First-principles data

1. MnTiTe8 in P422, #89: PBEsol+DMFT maximum dynamically screened moment of a d shell in the paramagnetic state 2.483 μB, largest unscreened (instantaneous) d-shell local moment 3.002 μB
2. Cu7SrO12 in Im-3, #204, Zn_Cu (4-fold site), 1 in 14: PBEsol+DMFT maximum dynamically screened moment of a d shell in the paramagnetic state 0.115 μB, largest unscreened (instantaneous) d-shell local moment 0.964 μB
3. CoIr2Ru in Cm, #8: PBEsol+DMFT maximum dynamically screened moment of a d shell in the paramagnetic state 0.570 μB, largest unscreened (instantaneous) d-shell local moment 1.591 μB, quasi-particle mass in units of the bare band mass 1.478
4. V5Se2S2 in C2/m, #12: PBEsol+DMFT maximum dynamically screened moment of a d shell in the paramagnetic state 0.293 μB, largest unscreened (instantaneous) d-shell local moment 1.900 μB, quasi-particle mass in units of the bare band mass 1.356
5. Ni4RhNb in F-43m, #216, Fe_Rh, 1 in 4: PBEsol+DMFT maximum dynamically screened moment of a d shell in the paramagnetic state 2.606 μB, largest unscreened (instantaneous) d-shell local moment 2.800 μB
6. Pd4S in P-421c: PBEsol+DMFT maximum dynamically screened moment of a d shell in the paramagnetic state 0.033 μB, largest unscreened (instantaneous) d-shell local moment 0.713 μB, quasi-particle mass in units of the bare band mass 1.090
7. layered NbLiO2, Ta_Li, 1 in 8: PBEsol+DMFT maximum dynamically screened moment of a d shell in the paramagnetic state 0.092 μB, largest unscreened (instantaneous) d-shell local moment 1.534 μB
8. Cu6Pt7NiCo2 in P1, #1: PBEsol+DMFT maximum dynamically screened moment of a d shell in the paramagnetic state 1.373 μB, largest unscreened (instantaneous) d-shell local moment 1.800 μB, quasi-particle mass in units of the bare band mass 2.251
9. Nb2LaO6 in C2/m, #12: PBEsol+DMFT maximum dynamically screened moment of a d shell in the paramagnetic state 0.056 μB, largest unscreened (instantaneous) d-shell local moment 1.409 μB, quasi-particle mass in units of the bare band mass 1.108
10. PtCo2Ir(100) in P4/nmm, #129, 5.6 Å film: PBEsol+DMFT maximum dynamically screened moment of a d shell in the paramagnetic state 1.360 μB, largest unscreened (instantaneous) d-shell local moment 1.817 μB, quasi-particle mass in units of the bare band mass 2.328
11. ZnAgTi4 in P4/mmm, #123: PBEsol+DMFT maximum dynamically screened moment of a d shell in the paramagnetic state 0.133 μB, largest unscreened (instantaneous) d-shell local moment 1.688 μB, quasi-particle mass in units of the bare band mass 1.187
12. NiPd2Sb6 in P-31m, #162: PBEsol+DMFT maximum dynamically screened moment of a d shell in the paramagnetic state 0.047 μB, largest unscreened (instantaneous) d-shell local moment 0.967 μB, quasi-particle mass in units of the bare band mass 1.049
13. Ca7ZnRu2O12 in R32: PBEsol+DMFT maximum dynamically screened moment of a d shell in the paramagnetic state 1.675 μB, largest unscreened (instantaneous) d-shell local moment 2.034 μB
14. Tl2CrFeF6 in I4/mmm, Zn substituting for Tl, 1 in 6: PBEsol+DMFT maximum dynamically screened moment of a d shell in the paramagnetic state 3.925 μB, largest unscreened (instantaneous) d-shell local moment 3.955 μB
15. CoSe in R-3m, #166, nanosheet, 1 layer: PBEsol+DMFT maximum dynamically screened moment of a d shell in the paramagnetic state 0.323 μB, largest unscreened (instantaneous) d-shell local moment 1.525 μB, quasi-particle mass in units of the bare band mass 1.601
16. Fe2ScSr3O9 in P-3m1, #164: PBEsol+DMFT maximum dynamically screened moment of a d shell in the paramagnetic state 3.291 μB, largest unscreened (instantaneous) d-shell local moment 3.510 μB
17. Cu3Ag5Co4 in P3m1, #156: PBEsol+DMFT maximum dynamically screened moment of a d shell in the paramagnetic state 1.386 μB, largest unscreened (instantaneous) d-shell local moment 1.790 μB
18. MnFeAs in F-43m, Zn substituting for Mn, 1 in 8: PBEsol+DMFT maximum dynamically screened moment of a d shell in the paramagnetic state 3.073 μB, largest unscreened (instantaneous) d-shell local moment 3.369 μB
19. FeAsTe in P21/c: PBEsol+DMFT maximum dynamically screened moment of a d shell in the paramagnetic state 0.000 μB, largest unscreened (instantaneous) d-shell local moment 1.614 μB
20. Ti4C3O in R-3m, #166, V_Ti^0 (next to 3 C and 3 O), 32-atom cell: PBEsol+DMFT maximum dynamically screened moment of a d shell in the paramagnetic state 0.074 μB, largest unscreened (instantaneous) d-shell local moment 1.507 μB
21. MnS2 in R-3m, #166, nanosheet, 2 layers: PBEsol+DMFT maximum dynamically screened moment of a d shell in the paramagnetic state 2.948 μB, largest unscreened (instantaneous) d-shell local moment 3.214 μB
22. chalcopyrite CuBSe2 in I-42d, Pd substituting for Cu, 6.25% Pd: PBEsol+DMFT maximum dynamically screened moment of a d shell in the paramagnetic state 0.035 μB, largest unscreened (instantaneous) d-shell local moment 0.430 μB
23. CuNiLi2O4 in P2/m, #10, Li_i^0, 32-atom cell: PBEsol+DMFT maximum dynamically screened moment of a d shell in the paramagnetic state 0.353 μB, largest unscreened (instantaneous) d-shell local moment 1.239 μB
24. NiCo in R-3m, #166: PBEsol+DMFT maximum dynamically screened moment of a d shell in the paramagnetic state 0.835 μB, largest unscreened (instantaneous) d-shell local moment 1.636 μB, quasi-particle mass in units of the bare band mass 2.243